formula & symmetry & case & experiment & method & remark & result \\
\hline
rhombohedral Bi1 Li2 Nb1 O6 & R$\bar{3}$, rhombohedral & (11$\bar{2}$0) slab, film thickness 7.9 Å & - & SevenNet-l3i5 (machine-learned potential) & - & surface formation energy 0.87 J m-2 \\
Ga2 La1 & - & (10$\bar{1}$1)-oriented film, about 9 Å thick, with lithium in place of the outermost gallium & - & GGA-PBE & - & work function φ 2.84 eV \\
2H-SnS$_2$ & P$\bar{3}$m1, trigonal & nanosheet, 3 ML & SnS2 (P-3m1): ionisation energy 6.44 eV (single crystal, 300 K, slight surface contamination, possible band bending, XPS) & DFT-LDA & - & valence band maximum below the vacuum level 6.83 eV \\
orthorhombic Hf1 N3 Zr2 & Immm, orthorhombic & (001) slab, film thickness 19.3 Å & - & GGA-PBEsol & - & calculated energy band gap 0.00 eV \\
rutile TiO2 & P42/mnm & neutral Ti vacancy, 24-atom cell & - & GGA-PBE & - & net spin magnetisation per cell 3.961 μ_B; highest spin moment of any atom 0.620 μ_B \\
baddeleyite-type HfO$_2$ & - & (001) slab, film thickness 10.3 Å & - & optB88-vdW & - & valence band maximum below the vacuum level 7.34 eV \\
In2Al2S5O & C2 & (100) surface, 9.1 Å film & - & GGA-PBE & - & CBM depth below vacuum 4.68 eV \\
monoclinic ordered Mg$_{0.5}$Zn$_{0.5}$O & Cm, monoclinic & magnesium-site lanthanum (La$_\text{Mg}$) (site 2 of 3), on 1 of 6 sublattice sites & - & PBEsol+D3(BJ) & doubtful: it includes the strain energy of another functional's geometry & substitutional energy 0.52 eV \\
Al1 As1 & - & (10$\bar{1}$0)-oriented film, about 14 Å thick, with antimony in place of the outermost arsenic & - & HSE06@PBE & - & calculated smallest valence-to-conduction band gap at the same k-point 1.464 eV \\
NbBSi2 & R3m & (11-20) surface, 7.8 Å film & - & PET-OMat-S (machine-learned potential) & - & surface formation energy 1.28 J m-2 \\
rhombohedral In1 O4 Sc1 Zn1 & R3m, rhombohedral & - & - & SevenNet-0 (machine-learned potential) & - & volume per atom 13.1 Å^3/atom \\
tetragonal Al2 Ba1 Te4 & I422, tetragonal & (100) slab, film thickness 12.7 Å & - & rev-vdW-DF2 & - & CBM depth below vacuum 3.68 eV \\